Simulation summary

At the LDA on r²SCAN geometries level, the (112̄0) prismatic stacking fault in hexagonal ZnS (P6₃mc) (with a shift of 1/2[1-101]) (remark: not checked against measurements) shows a fault energy per unit area of 418 mJ/m².
At the transition-state theory on rev-vdW-DF2//r²SCAN+rVV10 level, the reaction CCTBA → C12H9Co2O6* + H* (by C-H scission; CCTBA = dicobalt hexacarbonyl tert-butylacetylene) on bare Ru(0001) (1.01 nm² cell, gas at 10 Pa) (remark: this method missed its lab check on sticking probabilities; the adsorbed molecule has a nearly broken bond) shows an activation energy of the reaction from the adsorbed state, from the local Arrhenius slope at 250 °C of 0.16 eV and a log10 of the rate constant from the adsorbed state in s⁻¹ at 250 °C of 12.1.
According to rev-vdW-DF2//r²SCAN+rVV10, the reaction O-H* + Ru(PhEt)(Et-chd) → O-Ru(PhEt)(Et-chd·H)* (Ru(PhEt)(Et-chd) = (1-ethyl-1,4-cyclohexadiene)(ethylbenzene)ruthenium) on amorphous Al₂O₃ with 7.2 OH/nm² (1.11 nm² cell) (remark: r2SCAN+rVV10 missed its lab check on barriers; a lower path may exist; crowded by its periodic images; one patch of a glass that a learned potential made; the slab has a lower form) has an Ea from the adsorbed state of 1.50 eV and a transition-state energy relative to the separated reactants of 0.45 eV.
At the r²SCAN+rVV10 level, Hf(NEtMe)4 adsorbed on Si(110), with one H on each top Si atom (coverage 0.60 per nm², intact) (remark: not checked against measurements) shows an adsorption energy E_ads (negative = exothermic) of -0.67 eV.
According to RPA@PBEsol//r²SCAN+rVV10, the reaction HF(g) → HF(surface, split or whole) on α-MoO₃(010) (initially bare) at a coverage of 1.5 HF/nm² (1.29 nm² cell) (remark: not checked against measurements; the slab may be too thin) has an average reaction energy from zero to this coverage of -0.23 eV.
At the hybrid DFT (HSE06) level, P21/c HfO₂ co-doped with 12.5% Gd and 6.25% Si on the cation sublattice, charge-compensated by vacancies on 3.12% of O sites (stress-free, one quasi-random Hf26Gd4Si2O62 cell) shows a mean static k value at fixed strain of 16.6, a lowest eigenvalue of the clamped static dielectric tensor of 14.5, an intermediate principal value of the clamped static dielectric tensor of 16.6 and a largest eigenvalue of the static dielectric tensor at fixed strain of 18.6.
According to RPBE ΔSCF on r²SCAN+rVV10 geometries, a C atom (in C10H9ClHf; bonded to H, 2 C and Hf; one of 7 alike) of reacted HfCp2Cl2 (split into C10H9ClHf (on Mo), H (on Mo) and Cl (on Mo)) on bare Mo(110) (coverage 0.89 per nm²) (remark: not checked against measurements; other products may be lower) has a core-level C 1s binding-energy shift (relative to C bonded to H, 2 C and Hf in gaseous HfCp2Cl2, after adding the adsorbate-free surface's work function) of -1.04 eV.
According to harmonic transition-state theory on RPBE//rev-vdW-DF2, *CHCHCHCHCH → *CHCHCH + *C₂H₂ on the Si-terminated (111) facet of CoSi₂ has a log10(k1/s⁻¹), forward step, T = 200 °C of 3.8, a log10(k1/s⁻¹), forward step, T = 300 °C of 5.4, a log10(k1/s⁻¹), forward step, T = 400 °C of 6.5 and a common logarithm of the rate constant of the back reaction in s⁻¹ per site, at 300 °C and unit coverages of 3.4.
According to transition-state theory on r²SCAN+rVV10, the reaction C5H13O2Si* + H* → C3H8 + C2H6O2Si* at a full inhibitor layer of trimethoxy(propyl)silane (bound by Si(nPr)(OMe)3 + H* → SiC5H13O2* + CH4O; 2.5 per nm²) on amorphous HfO2 with 6.7 OH per nm² (1.19 nm² cell) (remark: this method missed its lab check on layers' densities and losses; one patch of a glass that a learned potential made; the loss may only thin the layer; with estimated vibrations) has a log10(net TOF / s⁻¹) at 150 °C, without competing reactions of -12.2, a log10(net TOF / s⁻¹) at 250 °C, without competing reactions of -7.1, a log10(net TOF / s⁻¹) at 350 °C, without competing reactions of -3.7 and a log10(net TOF / s⁻¹) at 450 °C, without competing reactions of -1.2.
According to RPBE, the Σ3 (11-1)/(-1-15)[1-10] asymmetric tilt grain boundary in fcc Al (remark: not checked against measurements; the work of separation may be too high) has an ideal work of separation of 1.26 J/m².
According to DFT (r2SCAN), a Ga atom (bonded to 4 O; 3.06 Å from the defect) at an O vacancy holding two H (charge +2; as one H on metal and a hydroxyl; the missing O was bonded to 2 In and 1 Ga; nearest metals Ga at 1.9 Å, In at 2.1 Å, In at 2.2 Å, Ga at 3.2 Å and Ga at 3.2 Å) in amorphous In-Ga-Zn-O (In:Ga:Zn = 1:3:2) (remark: not checked against measurements; a learned potential made the glass; without the cell's charged background, about 0.2 eV higher per unit of positive charge; with the core hole its sign may differ) has a Ga 1s XPS binding energy shift (initial-state approximation) referenced to the mean of all Ga sites in the defect-free film of 0.26 eV and a defect-induced initial-state shift in the Ga 1s binding energy of the same atom of 0.28 eV.
According to LAK on r²SCAN geometries, a Zn atom (bonded to 4 O; 3.81 Å from the defect) at interstitial H (charge +1; as a hydroxyl; nearest metals Ga at 2.4 Å, Zn at 2.5 Å, Ga at 2.7 Å, Ga at 3.4 Å and Zn at 3.5 Å) in reduced-density amorphous InGaZnO₄ (ρ = 5.24 g cm⁻³) (remark: such values missed their lab check; a learned potential made the glass) has an electric quadrupole interaction constant C_Q(⁶⁷Zn) of 34.6 MHz.
At the DFT-PBEsol level, Sb migration by the interstitial mechanism in C (Fd-3m) (path: the lowest for long-range travel, charge 0) (remark: a rival form or path lies close; the same calculation in r2SCAN missed its lab check) shows a minimum eigenvalue of ΔPij = Pij(saddle) − ⟨Pij(ground state)⟩, averaged over orientations, P being the elastic dipole tensor (positive for expansion) of -38.9 eV, a ΔP2 (ΔP1 ≤ ΔP2 ≤ ΔP3), principal values of the saddle-point elastic dipole minus the orientation-averaged ground-state dipole, positive = expansive of -0.9 eV and a ΔP_max, largest principal elastic dipole of the transition state after subtracting the orientation-averaged ground-state dipole (positive for dilatation of the crystal) of 49.9 eV.
According to ωB97X-D3(BJ), gaseous GaMe2(nPr)⁻ (doublet, anion of: dimethyl(propyl)gallium) (remark: the ion is at best metastable) has a ZPVE of 4.424 eV.
At the ωB97M-V/SMD//B3LYP-D4 level, the third transition state in the aqueous cleavage of the Si-O bond of SiF3-OSi(OH)3 (a cluster model of SiO2) by two HF (3 further explicit waters, etchant at 1 mol/L, its parts already together, associative path; at this point: H transfer) shows a Si–O(leaving group) Wiberg bond index of 0.40, a partial charge on the central Si from IAO population analysis of 2.01 e and an intrinsic atomic orbital (IAO) charge of the departing oxygen of -0.91 e.
According to ωB97M-V//ωB97X-D3(BJ), the gas-phase dissociation Nb(NtBu)Cl⁻ → NbCl⁻ + NtBu (remark: not checked against measurements; a ground state's spin is unsure) has a dissociation energy at 0 K of 5.70 eV.
At the PBE0-D3(BJ)//ωB97X-D3(BJ) level, the gas-phase dissociative electron attachment e⁻ + dmbd → CH3C(CH2)C(CH2)2⁻ + H (parent molecule: 2,3-dimethyl-1,3-butadiene) (remark: not checked against measurements) shows a thermochemical onset at 0 K of 3.12 eV.
According to DFT (LDA), wurtzite GaN:Sc with 16.7% cation substitution and Sc columns running along the c axis (stress-free, Ga40Sc8N48 cell) has an a-axis lattice constant of 3.210 Å and a c of 5.147 Å.
According to rev-vdW-DF2, CH₃C(O)₂CHC(CH₃)O* on Ni(111) (remark: some starts fell apart, so it may be short-lived) has a Bader charge on the adsorbate (net) of -1.57 e, a ΔΦ upon adsorption (1 adsorbate per 0.85 nm²) of -0.91 eV and a harmonic ν_max of the adsorbate of 3037 cm-1.
According to LAK, Nb2Se (C2/m) (r2SCAN structure, axes b < c < a) has a ρλ (constant λ, from direction-averaged σ) of 25.7 ×10⁻¹⁶ Ω m².
At the DFT-PBEsol level, V_Ir-mediated Zn_Ir diffusion in fcc Ir (path: the lowest for long-range travel) shows an E_mig of 2.54 eV.
At the LAK + Boltzmann transport with a constant mean free path level, hexagonal Y₅Si₃C (P6₃/mcm) (r2SCAN structure) (remark: the same calculation in r2SCAN missed its lab check; so anisotropic that a polycrystal's value can lie far from the mean) shows an ordinary RH at 295 K (H ∥ a, low-field limit, negative if electron-like) of 10.6 ×10⁻¹⁰ m³/C, a normal Hall coefficient at 295 K in a weak magnetic field parallel to c (negative for n-type conduction) of -34.2 ×10⁻¹⁰ m³/C and an ordinary RH at 295 K (low-field limit, directional average, negative if electron-like) of -4.33 ×10⁻¹⁰ m³/C.
According to ωB97X-D3(BJ), gaseous WEtCl5 (name: pentachloro(ethyl)tungsten) has a largest chlorine–tungsten–chlorine bond angle of 173 °.
At the DFT-PBEsol level, Pd at the Cu(111)/TiN(111) coincidence interface with N-terminated TiN (one solute atom per 0.66 nm², matched at 4:3 surface cells, rotated by 30°, TiN strained by -2.4% and -2.4%) (remark: not checked against measurements; an idealized interface, with no sites tried inside the TiN) shows an impurity segregation energy from substitutional solution in bulk copper, energetically most favourable site (negative if bound) of -0.02 eV.
According to HSE06-D3(BJ)//r²SCAN+rVV10 with a ωB97M-V cluster correction, the etch step (*Si)GeH3 + *Si-H → *Si + *Si + GeH4(g) (GeH4 leaving, with a neighbour's H; once the site has reacted with 2 H2) on Si0.5Ge0.5(100)-(2×1), with one H on each dimer atom (at the Ge that starts bonded to H at 1.53, H at 1.53, H at 1.54 and Si at 2.39 Å, whose 2.39 Å bond breaks, 1.22 nm² cell) (remark: not checked against measurements; may include the relief of strain in an etched pit; one random arrangement of the alloy) has a reaction energy (to the adsorbed products, before desorption) of 1.94 eV.
At the LAK + defect scattering theory level, the Hfᵢ defect in tetragonal Hf₂Si (I4/mcm) (remark: not checked against measurements; another form has nearly the same energy) shows a direction-averaged residual resistivity per atomic percent in the dilute limit of 46.2 μΩ cm per at.%.
At the PBE0-D3(BJ)//ωB97X-D3(BJ) level, the electron-attachment-induced cleavage of vapor-phase MoH₂Cl into neutral MoH₂ and the atomic chlorine anion (remark: not checked against measurements) shows a thermochemical onset at 0 K of 0.39 eV.
At the DFT (r2SCAN) level, cubic AlRu (Pm3̄m) (in tension along [211], other stresses relaxed) (remark: run without spin, though a magnetic state lies lower at the highest stress) shows a volume strain εV in tension at ε = 1% of 0.5 %, a volume strain εV in tension at ε = 2.5% of 1.2 %, a volume strain εV in tension at ε = 5% of 2.4 %, a volume strain εV in tension at ε = 7.5% of 3.6 %, a volume strain εV in tension at ε = 10% of 4.8 % and a volume strain εV in tension at ε = 12.5% of 5.9 %.
According to r²SCAN+rVV10, P42/nmc Hf₀.₅Zr₀.₅O₂ containing 12.5 cation% V and compensating cation vacancies on 3.12% of the cation sites (stress-free, one quasi-random Zr14Hf13V4O64 cell) (remark: the tetragonal cell is distorted, and is tetragonal only on average) has an effective CN of V of 4.2, a mean bond length around V of 1.760 Å, an effective CN of Hf of 6.3, a mean bond length around Hf of 2.116 Å, an effective CN of Zr of 6.5 and a mean bond length around Zr of 2.137 Å.
At the DFT (r2SCAN) level, Pmmn Cu3Al(100) with a flat, clean surface (92 Å² surface cell, with the a axis shorter than b) shows a change in the topmost interlayer distance, relative to its unrelaxed value of 0.6 %.
According to DFT (LDA), Sr-doped monoclinic Hf₀.₅Zr₀.₅O₂ (P21/c) with Sr on 6.25% of cation sites and charge-compensating vacancies on 3.12% of O sites (stress-free, one quasi-random Hf15Zr15Sr2O62 cell) (remark: not checked against measurements) has a mean optical dielectric constant of 5.02.
At the rev-vdW-DF2//r²SCAN+rVV10 level, the reaction O-SiH(NMe2)2* + O3 → O-Si(NMe2)2(OOOH)* (oxidant's insertion; following O-H* + SiH(NMe2)3 → O-SiH(NMe2)2* + HNMe2; the grafted Si is bonded to one O of the surface) on α-cristobalite SiO₂(101) with 4.9 single Si-OH groups per nm² (1.63 nm² cell) (remark: not checked against measurements; one determinant describes ozone poorly) shows an activation barrier from the adsorbed state of 0.48 eV, a transition-state energy relative to the separated reactants of -0.13 eV and an activation energy for the back reaction of 3.26 eV.